Computed values

Q: What does transition-state theory on rev-vdW-DF2//r²SCAN+rVV10 give for the reaction [C2F3O2]* + Hf(NMe2)4 → NMe2* + [C2F3O2]Hf(NMe2)3 (Hf(NMe2)4 = tetrakis(dimethylamido)hafnium) at a full inhibitor layer of CF3COOH (bound by CF3COOH + OH* → C2O2F3* + H2O; 3.4 per nm²), less one molecule per cell, on a-SiO₂ with a surface OH coverage of 4.1 per nm² (1.45 nm² cell, gas at 10 Pa) (remark: not checked against measurements; a higher saddle may lie on the way; an unconfirmed saddle; one patch of a glass that a learned potential made; the slab has a lower form; with estimated vibrations)?
A: The Arrhenius E_a of the reaction from the adsorbed state at 250 °C is 0.36 eV, the common logarithm of the forward reaction rate coefficient (per second, from the adsorbed state) at 250 °C is 6.5, the log10 of the back-reaction rate constant in s⁻¹ at 250 °C is 6.1 and the log10 of the reaction probability at 250 °C is -8.0.